When the (110) face of Fe₂CoNi in #123 (d_slab = 4.1 Å) is calculated with BLYP (remark: doubtful: it includes the strain energy of another functional's geometry), the surface energy σ is 1.53 J/m².

We ran PBEsol+U on Sb substituting for Ni in NiO in R-3m (1 in 14) (remark: doubtful: the moment doesn't fit the electron count, so bands are partly filled on this k-mesh) and found that its M_tot per cell is 1.613 μB and its maximum atom-resolved spin moment is 1.628 μB.

We ran DFT-PBEsol on CuAgAl₂Se₄ in #82 and found that its density ρ is 4.956 g cm⁻³, its mean distance to the closest neighbouring atom is 2.429 angstrom, its length of lattice vector a is 5.717 angstrom, its c lattice constant is 11.10 angstrom, its mean bond length at the Cu site for 4-fold coordination is 2.411 angstrom and its mean bond length at the Ag site for 4-fold coordination is 2.586 angstrom.

We ran PET-OMAD-S (machine-learned potential) on the (110) face of fcc indium (d_slab = 6.8 Å) and found that its surface energy σ is 0.49 J/m². Experiment gives In (I4/mmm) a mean surface energy of 0.6 J/m².